Calculated properties

1. hexagonal BiAuO$_{2}$ (space group P6$_{3}$/mmc): HSE computed least direct gap 2.60 eV, computed band gap with spin-orbit coupling 0.99 eV, computed least direct gap with spin-orbit coupling 2.22 eV
2. norsethite barium magnesium carbonate (space group R$\bar{3}$c): r²SCAN elastic constant (C11) 189 GPa, elastic constant (C12) 71.9 GPa, elastic constant (C13) 45.8 GPa, elastic constant (C33) 70.5 GPa, elastic constant (C44) 13.1 GPa, elastic constant (C14) -5.2 GPa
3. monoclinic Mg$_{3}$(TeO$_{3}$)$_{2}$Br$_{2}$ (space group C2/m): r²SCAN+rVV10 field gradient Vzz (Te) -46.4 ×10²¹ V/m², field gradient's asymmetry (Te) 0.14, field gradient Vzz (Br) 3.82 ×10²¹ V/m², field gradient's asymmetry (Br) 0.06, quadrupole coupling size (Br) 28.5 MHz, highest NQR line (Br) 14.3 MHz
4. tetragonal KMnP (space group P4/nmm): r²SCAN+rVV10 computed band gap 1.20 eV
5. monoclinic Sr$_{3}$Ag$_{2}$Al$_{4}$ (space group C2/m): r²SCAN field gradient Vzz (Ag) 7.53 ×10²¹ V/m², field gradient's asymmetry (Ag) 0.96
6. rhombohedral Bi$_{6}$SeO$_{12}$ (space group R$\bar{3}$): r²SCAN mean Bader basin volume (Bi) 18.9 Å³, mean Bader basin volume (Se) 6.8 Å³, mean Bader basin volume (O) 13.9 Å³
7. tetragonal ZrNiBN (space group P4/nmm): r²SCAN plasma frequency 4.03 eV, rms Fermi velocity 4.18 ×10⁵ m/s, resistivity times mean free path 13.8 ×10⁻¹⁶ Ω m², lowest plasma frequency 3.87 eV, highest plasma frequency 4.33 eV, resistivity times mean free path along best axis 11.1 ×10⁻¹⁶ Ω m²
8. tetragonal Sc$_{5}$Mg$_{2}$Pt$_{2}$Ag (space group P4/mbm): r²SCAN formation energy -0.64 eV per atom
9. orthorhombic HfRhCu (space group Cmcm): r²SCAN permittivity at 633 nm (ε1) -1.7, permittivity at 633 nm (ε2) 20
10. Sc5Pd2Au (space group I4/mcm): r²SCAN formation energy -0.69 eV per atom
11. Sb2I2F11 (space group C2): r²SCAN+rVV10 mean Bader charge (Sb) 3.39 e, mean Bader charge (I) 0.49 e, mean Bader charge (F) -0.71 e
12. tetragonal LuOI (lutetium oxyiodide) (space group P4/nmm): r²SCAN+rVV10 field gradient Vzz (Lu) 21.0 ×10²¹ V/m², field gradient's asymmetry (Lu) 0.00, quadrupole coupling size (Lu) 1773 MHz, highest NQR line (Lu) 380 MHz, field gradient Vzz (O) 0.57 ×10²¹ V/m², field gradient's asymmetry (O) 0.00